Calculated properties

Compound, Functional, Remark, Result
"detachment of CH2CHCCH2 from surface-bound Ir(CH2CHCCH2), with both CH2CHCCH2 and Ir staying adsorbed, on Ir(211)", harmonic transition-state theory on RPBE//rev-vdW-DF2, the saddle is mainly another motion than the bond's breaking, "log10 of the forward rate constant in s⁻¹ at 200 °C 2.1; log10 of the forward rate constant in s⁻¹ at 300 °C 4.1; log10 of the forward rate constant in s⁻¹ at 400 °C 5.5; log10 kb (s⁻¹ per site, unit coverages) at 300 °C 4.6"
OBO* dissociation to BO* + O* at the (110) surface of molybdenum, harmonic transition-state theory on rev-vdW-DF2, this method missed its lab check on barriers, "log10 of the forward rate constant in s⁻¹ at 200 °C 7.1; log10 of the forward rate constant in s⁻¹ at 300 °C 8.1; log10 of the forward rate constant in s⁻¹ at 400 °C 8.8; log10 kb (s⁻¹ per site, unit coverages) at 300 °C 3.1"
CH3CH2C(O)CHCHCHCH* dissociation to CH3CHC(O)CHCHCHCH* + H* at the (111) surface of rhodium, harmonic transition-state theory on r²SCAN+rVV10//rev-vdW-DF2, the same calculation in rev-vdW-DF2 missed its lab check on barriers; the slab's lower magnetic state isn't used, "log10 of the forward rate constant in s⁻¹ at 200 °C 11.3; log10 of the forward rate constant in s⁻¹ at 300 °C 11.5; log10 of the forward rate constant in s⁻¹ at 400 °C 11.7; log10 kb (s⁻¹ per site, unit coverages) at 300 °C 5.7"
*Ru(CH2CHCHCH2)(CO)3 + *O → *Ru(CO)3 + *CH2CHCHCH2O on Ru(0001), harmonic transition-state theory on r²SCAN+rVV10//rev-vdW-DF2, "the same calculation in rev-vdW-DF2 missed its lab check on barriers; the saddle is only one stage's, and another may be higher; a much lower path may exist; DFT didn't follow the whole path", "200 °C forward rate constant per site at unit coverages, log10(k/s⁻¹) -17.1; 300 °C forward rate constant per site at unit coverages, log10(k/s⁻¹) -11.6; 400 °C forward rate constant per site at unit coverages, log10(k/s⁻¹) -7.7; log10 kb (s⁻¹ per site, unit coverages) at 300 °C -2.2"